crystal  symmetry  functional  result
Y₂Ir₂Zn₁₅  R3̄m  r²SCAN  nearest neighbours (Zn–Zn) 2.51 Å; nearest neighbours (Ir–Zn) 2.67 Å; nearest neighbours (Y–Ir) 2.87 Å
Tb₃CuSnSe₇  P6₃  r²SCAN  nearest neighbours (Cu–Se) 2.34 Å; nearest neighbours (Sn–Se) 2.52 Å; nearest neighbours (Tb–Se) 2.85 Å
CdFeTeO₆  P4₂nm  r²SCAN+U  nearest neighbours (Te–O) 1.91 Å; nearest neighbours (Fe–O) 2.00 Å; nearest neighbours (Cd–O) 2.19 Å
C17H13F5N2O2  P-1  r²SCAN+rVV10  nearest neighbours (H–N) 1.02 Å; nearest neighbours (C–H) 1.08 Å; nearest neighbours (C–O) 1.23 Å; nearest neighbours (C–F) 1.32 Å; nearest neighbours (C–C) 1.38 Å
SrMnRhP₂  I4̄m2  r²SCAN  nearest neighbours (Mn–P) 2.35 Å; nearest neighbours (Rh–P) 2.35 Å; nearest neighbours (Sr–P) 3.26 Å
ordered Hf₁.₅Zr₁.₅Co₂  Amm2  r²SCAN  nearest neighbours (Hf–Co) 2.57 Å; nearest neighbours (Zr–Co) 2.58 Å
Ca₃CuGa₃Ge₂  P6̄2m  r²SCAN  nearest neighbours (Cu–Ga) 2.70 Å; nearest neighbours (Ga–Ge) 2.74 Å; nearest neighbours (Ca–Cu) 2.91 Å
Sr2Ru2Si2B  C2/m  r²SCAN  nearest neighbours (Ru–B) 1.95 Å; nearest neighbours (Ru–Si) 2.36 Å; nearest neighbours (Sr–B) 2.93 Å
C14 Laves phase YbCd₂  -  r²SCAN  nearest neighbours (Cd–Cd) 2.90 Å; nearest neighbours (Yb–Cd) 3.38 Å
Mo2O2(PO4)(P2O7)  P-1  r²SCAN+U  nearest neighbours (P–O) 1.49 Å; nearest neighbours (Mo–O) 1.66 Å
RbLiMgS2  I-4m2  r²SCAN  nearest neighbours (Li–S) 2.45 Å; nearest neighbours (Mg–S) 2.45 Å; nearest neighbours (Rb–S) 3.60 Å
Sr2LaZn  P4mm  r²SCAN  nearest neighbours (La–Zn) 3.18 Å; nearest neighbours (Sr–Zn) 3.44 Å; nearest neighbours (Sr–Sr) 3.92 Å
BaPdBi  P6̄m2  r²SCAN+rVV10  nearest neighbours (Pd–Bi) 2.72 Å; nearest neighbours (Ba–Pd) 3.65 Å
KCdICl2  Cmcm  r²SCAN+rVV10  nearest neighbours (Cd–Cl) 2.44 Å; nearest neighbours (K–Cl) 3.12 Å; nearest neighbours (Cd–I) 3.16 Å
CuCoZrS₄  Imma  r²SCAN  nearest neighbours (Cu–S) 2.26 Å; nearest neighbours (Co–S) 2.34 Å; nearest neighbours (Zr–S) 2.53 Å
TiV₅Ga₂  P4̄m2  r²SCAN  nearest neighbours (V–V) 2.41 Å; nearest neighbours (Ti–V) 2.44 Å; nearest neighbours (V–Ga) 2.70 Å
Cu₃CoF₈  P1  r²SCAN+U  nearest neighbours (Cu–F) 1.82 Å; nearest neighbours (Co–F) 1.94 Å
NpO2Cl2  Pnma  r²SCAN+U  nearest neighbours (Np–O) 1.72 Å; nearest neighbours (Np–Cl) 2.70 Å
MgGa₂O₄  R3m  r²SCAN  nearest neighbours (Ga–O) 1.89 Å; nearest neighbours (Mg–O) 1.94 Å
V₃SiC  Cmcm  r²SCAN  nearest neighbours (V–C) 1.99 Å; nearest neighbours (V–Si) 2.46 Å
LaNdN₂  R3̄m  r²SCAN  nearest neighbours (Nd–N) 2.60 Å; nearest neighbours (La–N) 2.63 Å
Zr3InN  C2/m  r²SCAN  nearest neighbours (Zr–N) 2.24 Å; nearest neighbours (In–In) 2.96 Å
Cs4PoS  P4/mmm  r²SCAN+rVV10  nearest neighbours (Cs–S) 3.58 Å; nearest neighbours (Cs–Po) 3.83 Å
HfIrGe  Pnma  r²SCAN  nearest neighbours (Ir–Ge) 2.49 Å; nearest neighbours (Hf–Ge) 2.80 Å
CaCrO₃  P1̄  r²SCAN+U  nearest neighbours (Cr–O) 1.87 Å; nearest neighbours (Ca–O) 2.31 Å
perovskite-type LaRh₃B  -  r²SCAN  nearest neighbours (Rh–B) 2.13 Å; nearest neighbours (La–Rh) 3.01 Å
K₂BaFeO₄  I4̄  r²SCAN+U  nearest neighbours (Fe–O) 1.80 Å; nearest neighbours (Ba–O) 2.56 Å; nearest neighbours (K–O) 2.61 Å
Ba₂NiZnN  P4/mmm  r²SCAN  nearest neighbours (Ni–N) 1.78 Å; nearest neighbours (Ba–N) 2.91 Å; nearest neighbours (Zn–Zn) 3.24 Å
Zr₂Ni₂Pd  P4/mbm  r²SCAN  nearest neighbours (Ni–Ni) 2.47 Å; nearest neighbours (Zr–Ni) 2.57 Å; nearest neighbours (Ni–Pd) 2.75 Å
NaPu₂Te₃  Immm  r²SCAN+rVV10  nearest neighbours (Pu–Te) 3.17 Å; nearest neighbours (Na–Te) 3.18 Å
Sr₂Ir₄Ge₃As  P4̄m2  r²SCAN  nearest neighbours (Ir–As) 2.48 Å; nearest neighbours (Ir–Ge) 2.48 Å; nearest neighbours (Sr–Ge) 3.29 Å
CoPd₁₂Cu₃  P4/mmm  r²SCAN  nearest neighbours (Co–Pd) 2.71 Å; nearest neighbours (Pd–Cu) 2.71 Å; nearest neighbours (Pd–Pd) 2.71 Å